Task: estimate the GGA-PBEsol result for Si3GeO8 in C2 (remark: doubtful: it includes the strain energy of another functional's geometry).
Answer: energy of mixing from GeO2 and SiO2 in the P41212 structure 7.639 meV/atom

Task: estimate the SevenNet-0 (machine-learned potential) result for SiGeO4 in C2221.
Answer: energy of mixing from GeO2 and SiO2 in the P41212 structure 13.87 meV/atom